Simulation summary

Cr2In(100) slab (I4/mmm), 9.0 Å slab | DFT (PBEsol) | average DOS within approximately ±0.2 eV of the Fermi level 0.765 states/eV per atom